DFT results

Compound	Case	Theory	Remark	Result
bare W(110)	reaction MoCl5 → MoCl4* + Cl* at a full inhibitor layer of aniline (bound by aniline → C6H6N* + ½ H2; 2.0 per nm²), 1.48 nm² cell	rev-vdW-DF2//r2SCAN+rVV10	not checked against measurements; an unconfirmed saddle; its electronic state is in doubt; other bonds change too	E$_{TS}$ relative to the separated reactants -4.47 eV; E$_{TS}$(inhibited) − E$_{TS}$(uninhibited), each at its best site 1.67 eV
aqueous conversion of [Mn(C2O4)(H2O)4] (octahedral, sextet, ligand bound by 2 carboxyl O) to [Mn(C2O4)(H2O)3] (trigonal bipyramidal, sextet, ligand bound by 2 carboxyl O)	balanced by liquid water; ligand, in any protonation state: oxalate	PBE0-D3(BJ)/SMD//B3LYP-D4 with no outer waters	not checked against measurements	ΔG° at 25 °C 8.5 kJ mol⁻¹
Sn-doped monoclinic HfO$_{2}$ (P21/c) with 6.25% of cation sites substituted	stress-free, one quasi-random Hf30Sn2O64 cell	r2SCAN+rVV10	not checked against measurements	calculated electronic band gap (counting any defect levels) 4.3 eV
Si(100)-(2×1) slab fully H-capped at the dimers, one H per dimer atom	etch step (*Si)2(*SiH)SiH + HCl(g) → (*Si)2(*SiH)SiCl + H2(g) (HCl replacing H), 1.18 nm² cell	transition-state theory on ωB97M-V//r2SCAN+rVV10	r2SCAN+rVV10 missed its lab check on barriers	base-10 logarithm of the forward rate per unoccupied site in s⁻¹, from the gas at 1 Torr, 25 °C -16.7; base-10 logarithm of the forward rate per unoccupied site in s⁻¹, from the gas at 1 Torr, 250 °C -8.1; base-10 logarithm of the forward rate per unoccupied site in s⁻¹, from the gas at 1 Torr, 600 °C -3.3; log10 k (k in s⁻¹) at 25 °C, starting from the adsorbed state -10.3; log10 k (k in s⁻¹) at 250 °C, starting from the adsorbed state -0.6